Simulation summary

| Compound | Space group | Method | Atomic volume [A^3/atom] |
|---|---|---|---|
| orthorhombic Sc₃Zr₂ | Cmcm | r²SCAN+rVV10 | 24 |
| rhombohedral MgGe₃Te₄ | R3m | r²SCAN+rVV10 | 27 |
| Sc2Ta2C3N | I4/mmm | r2SCAN | 11 |
| rhombohedral PtHfS₄ | R-3m | r²SCAN+rVV10 | 21 |